First-principles data

At the DFT-PBEsol level, Fe9Sn2Si in Immm shows a D(E) averaged from about 0.4 eV below to about 0.4 eV above E<sub>F</sub> of 0.862 states/eV per atom, a spin polarization ratio near the Fermi energy of -21.59 %, an isotropic shear modulus μ (Hill approximation) of 50.22 GPa, an aggregate Young's modulus Y (VRH) of 137.1 GPa, a highest Γ-point phonon frequency of the simulation cell of 355.1 cm^-1 and a maximum spin magnetic moment on a single atom of 2.603 Bohr magnetons.